Computed values

r2SCAN gives Zr2Ir3Pt3 in P4mm a D_calc of 17.62 g/cc, a signed distance to the hull of all other phases (positive above) of -7 meV per atom, an E_coh of 7.19 eV atom⁻¹ and an electronic density of states at the Fermi level N(EF) of 0.35 per eV per atom. r2SCAN predicts that a (100)-oriented RbBaHgSb surface in P4/nmm has a surface energy γ of 0.3 J/m^2. r2SCAN predicts that TiRuTeO7 in P21/c has a volume of 11 Å³/atom. AMSET (on r2SCAN's bands) predicts that LiMgCdAlTe4 in I-4 (light: 450, lifetime: 1, gap: HSE06, bands: semilocal) has an electron mobility μn in the solar cell of 186.8 cm²/(V s) and a hole mobility (μh) of the cell's absorber of 30.3 cm²/(V s).